Simulation summary

HgCd2S2Se [R3m, #160] (lattice parameters set to HgZn2S2Se values) was studied in EV93, where its theoretical band gap equals 0.95 eV.

CsHgInF6 [P312] was studied in DFT-LDA (remark: doubtful), where its hole mass (harmonic mean over directions) equals 7.443 m_e.

ZnSbP [P3m1, #156] was studied in DFT-LDA, where its theoretical band gap equals 0.00 eV.

Ti6C3N [C2, #5] was studied in HSE, where its energy of formation equals -1.11 eV/atom.